According to PBEsol+SOC, a cubic Au2 Dy1 In1(110) slab (Fm$\bar{3}$m, #225) (4.9 Å thin film) has a surface energy σ of 0.97 J/m^2. According to HSE06, the (010) surface of YTaN2 (Pnma) (6.4 Å film) (remark: doubtful: it includes the strain energy of another functional's geometry) has a surface energy σ of 2.07 J/m^2. At the HSEsol level, a trigonal Ir1 Na1 S2(10$\bar{1}$0) slab (P$\bar{3}$m1, #164) (9.4 Å thin film) (remark: doubtful: it includes the strain energy of another functional's geometry) shows a surface energy σ of 1.04 J/m^2. According to MACE-MPA-0 (machine-learned potential), an orthorhombic Ga4 Sr3(100) slab (Immm, #71) (10.7 Å thin film) has a surface energy σ of 0.66 J/m^2.